interstitially dissolved C in the subsurface region of CoAl(110) terminated by Al and Co, 1.5 C nm⁻², minimum-energy subsurface site no deeper than 2.15 Å / BEEF-vdW on rescaled rev-vdW-DF2 geometries (remark: the same calculation in rev-vdW-DF2 missed its lab check on pure metals) / C incorporation energy referenced to gaseous CH4 minus 2 H2 (negative means exothermic) 2.58 eV / energy with respect to surface-adsorbed C 0.76 eV
gaseous PtMe3⁻, singlet, anion of: trimethylplatinum / ωB97X-D3(BJ) / shortest centre–ligand Pt–C bond distance 1.984 Å / maximum centre-to-ligand Pt–C distance 2.110 Å / minimum C-Pt-C angle 91 ° / max. bond angle C-Pt-C 176 °
single gas-phase pair of neutral H and Mg atoms, zero of energy at infinitely separated atoms, lowest electronic state obtained / scalar-relativistic LDA (remark: not checked against measurements) / E_int at R = 0.25 Å 199.6 eV / E_int at R = 0.3 Å 134.9 eV / E_int at R = 0.35 Å 95.80 eV / E_int at R = 0.4 Å 71.06 eV / E_int at R = 0.45 Å 54.67 eV / E_int at R = 0.5 Å 43.27 eV
OH-terminated amorphous SiO2 (4.1 OH nm⁻²), surface O atom (bonded to Si, and to Zr of the adsorbate; accepting an H bond from O; 0.2 Å below the adsorbate-free surface's top heavy atom) beside reacted ZrCp(NMe2)3 (turned into C11H24N3Zr (with H from the slab, on O)), adsorbed at a surface density of 0.69 × 10¹⁴ per cm² / r2SCAN ΔSCF on r2SCAN+rVV10 geometries (remark: its lab check passed, but had no case like this; one small patch, and a learned potential made the glass; the surface is metastable, as it has a lower form; other products may be lower) / O 1s binding energy (referenced to the vacuum level of the adsorbate-free surface, calibrated to one measured line) 536.18 eV / O 1s core-level shift with respect to the substrate line -2.02 eV / ΔBE_initial(O 1s) vs. substrate peak -1.29 eV / final-state contribution to the O 1s core-level shift relative to the substrate peak -0.73 eV
third intermediate in the aqueous cleavage of the Si-N bond of SiF3-N(SiH3)2 (a cluster model of silicon nitride) by water (helped by H2PO4⁻), 3 further explicit waters, etchant at 1 mol/L, associative path; at this point: adduct / B3LYP-D4/C-PCM / Si–N distance to the leaving group 1.756 Å / d(Si–O) of the new bond 1.665 Å / entering group–reaction centre–leaving group bond angle 123 °
3-atom Ta cluster on bare θ-TaN(0001), ending in Ta, lowest-energy structure found, unreacted with the surface / RPBE (remark: the same calculation in r2SCAN+rVV10 missed its lab check) / per-atom dissociation energy of the supported cluster into isolated adatoms 0.58 eV / energy cost of splitting off one atom as an isolated adatom 0.87 eV / E_form per atom (vs. bulk metal) 0.71 eV / per-atom atomization energy of the supported cluster, to free atoms and the bare surface 6.76 eV
silicon-I, complex formed by the vacancy and a hydrogen interstitial (V_Si–H_i), charge 0, spin 1/2, about Cs symmetry, nucleus: Si with 4 Si at 2.35 to 2.36 Å, 3.81 Å from the atom with the most spin, mean of 2 alike / HSE06 (remark: the isotropic part lacks core polarization) / ²⁹Si A-tensor principal component of least magnitude -24.0 MHz / ²⁹Si principal hyperfine coupling constant (intermediate in magnitude) -25.0 MHz / silicon-29 hyperfine interaction along the principal axis of strongest coupling -39.0 MHz
180° domain wall on the (31-40) plane in wurtzite ZnO, an IDB* broken by a kink at every 3.5 cells, which steps forward by shifting these kinks along, with both directions across the polar axis strained by -1% / r²SCAN (remark: not checked against measurements) / domain wall formation energy (DWE) 197.6 mJ/m² / domain-wall migration barrier per unit area 73.6 mJ/m² / polarization change across the domain wall 178.0 μC/cm2
NaTaO3 (perovskite), (001) film at -3% biaxial strain, space group Pna21, pseudocubic axes a ≤ b / LDA (remark: the same calculation in PBEsol on the r2SCAN+rVV10 structure missed its lab check) / optical dielectric constant along the a axis 5.28 / high-frequency relative permittivity ε_∞ in the b direction 5.28 / high-frequency dielectric constant along c 5.24
SiC in P63mc, interstitial Li at the quadruple Shockley stacking fault (4,4) on (0001), 4H polytype, Zhdanov numbers counted towards the Si face, charge +1 / HSE06 on r2SCAN geometries (VASP) (remark: not checked against measurements; uncertain by about 0.01 eV from the potential step across the fault) / ΔE_seg (most stable site in or adjacent to the polar fault vs. the side where the guest is lower in energy, < 0 if bound) 0.065 eV
amorphous In-Ga-O with In:Ga = 1:1, O atom (bonded to 3 Ga at 1.89 to 1.94 Å), pristine structure from quench run 1 / r2SCAN with semicore states (remark: such values missed their lab check; a learned potential made the glass) / ¹⁷O C_Q 6.71 MHz
amorphous InGaZnO4 with 6.9 OH per nm², MoO2Cl2 adsorbed on a full inhibitor layer of aniline (bound by aniline + OH* → C6H6N* + H2O; 4.3 per nm²), less one molecule per cell,, 1.16 nm² cell / rev-vdW-DF2//r2SCAN+rVV10 (remark: not checked against measurements; one patch of a glass that a learned potential made; the slab has a lower form) / E_ads of the molecule (negative = bound) -0.81 eV
a-In–Ga–Zn–O with cation ratio In:Ga:Zn = 3:1:2, O atom (neighbours Zn at 1.95 Å (which has 4 O), Zn at 2.14 Å (4 O), In at 2.16 Å (5 O), In at 2.25 Å (5 O); 2.63 Å from the defect) at an O vacancy (charge 0; the missing O was bonded to 1 In and 3 Zn; nearest metals In at 1.7 Å, Zn at 2.0 Å, Zn at 2.3 Å, Zn at 2.5 Å and Zn at 3.4 Å) / HSE06 on r2SCAN geometries (remark: such values missed their lab check; a learned potential made the glass; it may ionize in a larger cell) / ¹⁷O C_Q 3.19 MHz / η_Q 0.66
hafnium silicate (HfSiO4) in I4_1/amd, hafnium vacancy (V_Hf), charge -3, spin 1/2, about Cs symmetry, nucleus: Hf with 8 O at 1.96 to 2.36 Å, 2.35 Å from the atom with the most spin / r2SCAN on HSE06 geometries (remark: this charge is never the stable one; the isotropic part lacks core polarization) / Hf-177 isotropic HFCC -12.2 MHz / axial hyperfine constant b of hafnium-177 with A∥ = a + 2b -0.52 MHz
single gas-phase pair of neutral V and Ni atoms, zero of energy at infinitely separated atoms, lowest electronic state obtained / scalar-relativistic ωB97M-V (remark: not checked against measurements) / E_int at R = 1.1 Å 35.86 eV / E_int at R = 1.2 Å 20.50 eV / E_int at R = 1.3 Å 11.55 eV / E_int at R = 1.4 Å 6.440 eV / E_int at R = 1.5 Å 3.394 eV / E_int at R = 1.6 Å 1.570 eV
pristine Ru(0001), reaction Hf(NMe2)4 → C8H23HfN4* + H* (by C-H scission; Hf(NMe2)4 = tetrakis(dimethylamido)hafnium) at a full inhibitor layer of ethanethiol (bound by EtSH → C2H5S* + ½ H2; 6.3 per nm²), less one molecule per cell,, surface cell area 1.57 nm², p = 10 Pa / transition-state theory on r2SCAN+rVV10 (remark: not checked against measurements; with estimated vibrations) / Arrhenius activation energy referenced to the adsorbed state at 250 °C 1.50 eV / log10 of the forward prefactor in s⁻¹ at 250 °C, with the adsorbed state as the initial state 8.6 / log10 k_fwd (k_fwd in s⁻¹, adsorbed reactant) at 250 °C -5.9 / log10 of the reactive sticking probability at 250 °C -19.7
solid Ru(C6H8)(C6H6) (C6H8 has SMILES C1=CCCC=C1), crystallizing as discrete molecules in P212121, with Z = 4 for the primitive cell / rev-vdW-DF2 / density 1.864 g/cc / lattice constant along the shortest cell axis 5.899 Å / median(a, b, c) 7.927 Å / largest unit cell dimension 19.760 Å / lowest zone-centre optical phonon wavenumber 25 cm⁻¹
aluminum (Al) in Fm-3m, (465) face, vicinal to (111), no surface reconstruction / LDA on rescaled PBEsol geometries (remark: not checked against measurements) / surface energy per unit area 1.07 J/m2; vs expt.: Al (Fm-3m): mean surface energy 0.98 J/m² (solid-vapor surface)
1T-titanium diselenide, geometry optimized at the r²SCAN level / LAK (remark: without dispersion, so weakly bound layers or chains may lie too far apart; it has a gap, or nearly one, in some functional, so may be no metal; the lattice has imaginary phonons at 295 K in one or more functionals) / areal ballistic conductance for transport normal to the (0001) plane 0.0196 ×10¹⁵ S/m² / areal ballistic conductance for transport normal to the (10-10) plane 0.0670 ×10¹⁵ S/m² / areal ballistic conductance for transport normal to the (11-20) plane 0.0671 ×10¹⁵ S/m² / areal ballistic conductance for transport normal to the (10-11) plane 0.0617 ×10¹⁵ S/m²
amorphous Al2O3 surface with an OH density of 7.2 nm⁻², reaction Mo(CO)6 → Mo(CO)5* + CO at a full inhibitor layer of ethanol (bound by EtOH + OH* → C2H5O* + H2O; 5.4 per nm²), surface cell area 1.11 nm², p = 10 Pa / transition-state theory on optB88-vdW//r2SCAN+rVV10 (remark: not checked against measurements; a higher saddle may lie on the way; a surface atom is drawn up, over an unknown barrier; an unconfirmed saddle; one patch of a glass that a learned potential made; the slab has a lower form; with estimated vibrations) / log10 of the net rate per site in s⁻¹ at 150 °C, for this reaction in the absence of competing ones -25.7 / log10 of the net rate per site in s⁻¹ at 250 °C, for this reaction in the absence of competing ones -20.9 / log10 of the net rate per site in s⁻¹ at 350 °C, for this reaction in the absence of competing ones -17.5
a-In–Ga–Zn–O with cation ratio In:Ga:Zn = 4:2:3, 96 O atoms, pristine structure from quench run 5 / LAK on r2SCAN geometries (remark: such values missed their lab check; a learned potential made the glass) / mean absolute ¹⁷O quadrupolar coupling constant C_Q over all sites 3.16 MHz / mean absolute ¹⁷O quadrupolar coupling constant C_Q over the 42 sites coordinated by 3 metal atoms 4.26 MHz / mean absolute ¹⁷O quadrupolar coupling constant C_Q over the 53 sites coordinated by 4 metal atoms 2.31 MHz
NH2/NH3-terminated AlN(0001) (3:1, one adsorbate on each top Al atom) / HSE06 ΔSCF on r2SCAN+rVV10 geometries (remark: its lab check passed, but had no case like this; the slab has an unscreened polarization field; its calibration, in a metal, may not carry over) / interior Al 2p3/2 BE (depth ≈ 6 Å, vs. E_vac, one-point calibration to experiment) 77.35 eV
bcc Mo symmetric tilt Σ9 (221)/[1-10] GB with Sn solute, one impurity atom per 0.89 nm² / r²SCAN (remark: only its sign was checked against measurements) / effect of solute on work of separation, per solute atom, Rice-Wang (positive = cohesion-enhancing, negative = embrittling), without solute rearrangement to other surface sites -1.21 eV / work of separation with solute minus that without, per area (solute not moved to another surface site after cleavage) -0.22 J/m2
Pbcn ZrO2 (100) slab in vacuum (6 cation layers), orientation given for a 5.0 × 5.6 × 5.2 Å bulk cell, each surface carrying 2 adsorbed H2O per 29 Å² / r2SCAN on r2SCAN+rVV10 geometries (remark: not checked against measurements; the Pbcn crystal isn't quite a minimum) / energy with respect to the bulk monoclinic (P21/c) phase and isolated H2O at 0 K 77.1 meV per cation